Computed values

Q: What does r2SCAN give for Al-site Mg in Ga<sub>3</sub>AlP<sub>4</sub> (P-43m, cubic) (alloy with ordered site occupancies)?
A: The QTAIM charge of the Mg atom with the defect in the -1 charge state is 1.61 e.